| formula | space group | theory | net magnetic moment [μB/atom] |
|---|---|---|---|
| Zr2VGa3 | R-3m | DFT (r2SCAN) | 0.19 |
| SrMnSn | P4/nmm | DFT (LDA) | 0.00 |